formula, symmetry, system, observed, theory, remark, result
HfCuCd, "P-62m, No. 189", -, -, DFT-PBEsol, -, average DOS within approximately ±0.2 eV of the Fermi level 0.742 states/eV per atom
Mo5Ge3, "I4/mcm, No. 140", [001] axis strained uniaxially by -1.5%, "unstrained Mo5Ge3 (I4/mcm): band gap = 0 eV (metallic, no gap)", PBEsol+DMFT, -, calculated energy gap 0.00 eV
Pd3Ir, "P6_3/mmc, No. 194", -, -, DFT-PBEsol, -, average DOS within approximately ±0.2 eV of the Fermi level 1.800 states/eV per atom
TiBr2I2, "Cmmm, No. 65", +1.8% [001]/[100] shear strain, -, HSE06+D3, -, average nearest-neighbor distance ⟨d_NN⟩ 2.553 Å; shortest Ti–X distance (X in the first shell) 2.394 Å; longest Ti–neighbour distance in the first coordination sphere 2.394 Å
VSnTeS2Se, "Cm, No. 8", same cell size and shape as NbSnTeS2Se, -, HSE03, -, calculated energy gap 0.00 eV
TiAl4, I4/m, -, -, PBEsol+DMFT, -, largest long-lived d-shell local moment in the paramagnetic state 0.233 μ_B; largest instantaneous d-electron local moment 1.679 μ_B; quasi-particle mass in units of the bare band mass 1.117
ordered Al2Te1.5Se1.5, "Cm, No. 8", -, -, DFT-r2SCAN, doubtful, conduction-band effective mass 0.43 m_0
C4H12I2CuN20, "P4nc, No. 104", -, -, r2SCAN+D3(BJ), -, volume per atom 12.2 Å3/atom
HfZrSeS5, "Pm, No. 6", -, -, rev-vdW-DF2, -, volume per atom 21.1 Å3/atom
IrCo2, "Fd-3m, No. 227", -, -, DFT-r2SCAN, -, average DOS within approximately ±0.2 eV of the Fermi level 0.731 states/eV per atom; spin polarization P close to the Fermi level -66.84 %; Voigt–Reuss–Hill shear modulus 104.8 GPa; E_VRH 277.9 GPa; c11 382.6 GPa; c12 206.4 GPa
B6As5Sb, "Pm, No. 6", -1% equibiaxial strain in (100), -, GFN1-xTB (tight binding), -, directional harmonic mean hole mass ⟨1/m_h*⟩⁻¹ 0.204 m_0; total energy per atom referenced to zero strain 3.113 meV per atom; mean biaxial stress (tension positive) -3.735 GPa
TiP (titanium phosphide), "Fm-3m, No. 225", -, -, HSE12s, -, volume per atom 15.0 Å3/atom
Ni3N2, R-3c, -, -, DFT-r2SCAN, -, average DOS within approximately ±0.2 eV of the Fermi level 1.047 states/eV per atom
La2FeRhGe4, Amm2, -, -, LAK, -, calculated energy gap 0.00 eV
Ag2InF5, "Cmcm, No. 63", +0.5% equibiaxial strain in (010), -, DFT-PBEsol, -, conduction-band effective mass 0.48 m_0
Ca6HfS8, Fm-3m, -, -, DFT-r2SCAN, -, ΔH_f -2.34 eV/atom
InMoN2, "Pmm2, No. 25", -, -, DFT-PBEsol, -, average DOS within approximately ±0.2 eV of the Fermi level 0.518 states/eV per atom; average v_F 3.882 10⁵ m/s
K2Ag2TiS4, "P1, No. 1", -, -, r2SCAN0, -, calculated energy gap 2.02 eV
BiVCl6, "R-3, No. 148", [0001] axis strained uniaxially by -2%, -, DFT (LDA), -, net magnetic moment μ 0.25 μB/atom
Hf2CAs, "P6_3/mmc, No. 194", "+2% equibiaxial strain in (0001), other strain components zero", -, SCAN, -, average DOS within approximately ±0.2 eV of the Fermi level 0.428 states/eV per atom
BaTl2Se2O8, "R-3m, No. 166", +1.8% [0001]/[11-20] shear strain, -, DFT-PBEsol, doubtful, directional harmonic mean hole mass ⟨1/m_h*⟩⁻¹ 2.255 m_0
Co4Cu5Ni, "P2/m, No. 10", -, -, PBEsol+DMFT, -, calculated energy gap 0.00 eV
Ba2MoWO8, "I-4, No. 82", -, -, PET-MAD-S 1.6 (machine-learned potential), -, volume per atom 16.8 Å3/atom
Pt5Au, "P4/mmm, No. 123", -, -, DFT-HSE06, -, ΔH_f 0.02 eV/atom